{"compound": "amorphous C:H (44 at.% H, 1.779 g/cm3)", "method": "r²SCAN+rVV10", "remark": "a learned potential made the glass", "Young's modulus [GPa]": 104, "mean coordination": 3.37, "mean bond length [Å]": 1.464, "formation energy [eV/atom]": 0.130, "pressure [GPa]": 7.5}
{"compound": "amorphous Ta38Te62 oxide", "method": "r²SCAN with HSE06's shift", "remark": "a learned potential made the glass", "theoretical Tauc gap [eV]": 3.81, "refractive index at 633 nm": 2.165}
{"compound": "amorphous Hf-Ta-Zr-O (cation ratio Hf:Ta:Zr = 65:25:10)", "method": "r²SCAN with HSE06's shift", "remark": "a learned potential made the glass", "theoretical Tauc gap [eV]": 4.87, "refractive index at 633 nm": 2.136}
{"compound": "amorphous (Si0.93Zr0.07)O2", "method": "r2SCAN meta-GGA", "remark": "a learned potential made the glass", "static dielectric constant": 4.26}
{"compound": "amorphous Hf25.7Al7.8Sc2.1O60.5N3.9", "method": "r²SCAN+rVV10", "remark": "a learned potential made the glass", "density [g/cm³]": 8.178, "Young's modulus [GPa]": 149, "mean coordination of the cations": 5.92, "mean bond length [Å]": 2.062, "formation energy [eV/atom]": -3.48}
{"compound": "amorphous germanium-tellurium-selenium (27 at.% Ge, 17 at.% Te and 56 at.% Se)", "method": "r²SCAN with HSE06's shift", "remark": "a learned potential made the glass", "refractive index at 1550 nm": 2.688}
{"compound": "amorphous SiC0.059N0.118 (2.478 g/cm3)", "method": "r²SCAN+rVV10", "remark": "a learned potential made the glass", "Young's modulus [GPa]": 133, "mean bond length [Å]": 2.219, "formation energy [eV/atom]": 0.0849, "pressure [GPa]": 0.62}
{"compound": "amorphous Al-Hf-Sr-O (cation ratio Al:Hf:Sr = 75:15:10)", "method": "r²SCAN+rVV10", "remark": "a learned potential made the glass", "density [g/cm³]": 4.392, "Young's modulus [GPa]": 131, "mean coordination of the cations": 5.05, "mean bond length [Å]": 1.974, "formation energy [eV/atom]": -3.31}
{"compound": "amorphous Si25.2Ba16.1O43.5N15.3", "method": "r²SCAN with HSE06's shift", "remark": "a learned potential made the glass", "theoretical Tauc gap [eV]": 4.88, "refractive index at 633 nm": 1.752}
{"compound": "amorphous In61Ga32Zn7 oxide", "method": "r²SCAN+rVV10", "remark": "a learned potential made the glass", "density [g/cm³]": 6.305, "Young's modulus [GPa]": 106, "mean coordination of the cations": 5.17, "mean bond length [Å]": 2.070, "formation energy [eV/atom]": -1.84}
{"compound": "amorphous In-Ga-Si-O (cation ratio In:Ga:Si = 55:30:15)", "method": "r²SCAN+rVV10", "remark": "a learned potential made the glass", "density [g/cm³]": 5.629, "Young's modulus [GPa]": 97.6, "mean coordination of the cations": 5.03, "mean bond length [Å]": 2.015, "formation energy [eV/atom]": -2.04}
{"compound": "amorphous Si45B29N19H7 at 2.427 g/cm³", "method": "r²SCAN+rVV10", "remark": "a learned potential made the glass", "Young's modulus [GPa]": 154, "mean coordination": 4.03, "mean bond length [Å]": 1.957, "formation energy [eV/atom]": -0.134, "pressure [GPa]": 1.3}